formula	symmetry	functional	calculated band gap E_g [eV]
Mn3FeB3C	Pm	PBEsol+DMFT	0.00